Simulation summary

HISS gives Hf2IrNi3 (R-3m) a density of electronic states g(E) within roughly 0.2 eV on either side of the Fermi level of 0.510 states/eV per atom.